Q: What does the Bethe-Salpeter equation for an X-ray absorption spectrum (on r2SCAN's bands) give for NF3 (space group P6_3mc)?
A: The N K-edge XANES first-peak cross section (BSE) is 25.54 Mb.

Q: What does the Bethe-Salpeter equation for an X-ray absorption spectrum (on r2SCAN's bands) give for Si2BO4N (space group P6_3/m) (element: N)?
A: The N K-edge XANES first-peak cross section (BSE) is 2.30 Mb.